Computed values

Compound  Space group  Functional  Bulk modulus B0 [GPa]
Bi2Ni9Mo  P4/mmm  MACE-MPA-0 (machine-learned potential)  148